First-principles data

VCr2 (C2/m)
functional: DFT (r2SCAN)
average of the 8 shortest interatomic distances from the Cr site: 2.482 Å